Calculated properties

According to r2SCAN+rVV10, Ta$_{7}$Mo$_{2}$In in Cmcm, no. 63 has a volume of 18 Å³/atom.

According to r2SCAN+rVV10, PbCd$_{2}$TiO$_{6}$ in R3, no. 146 has a volume of 13 Å³/atom.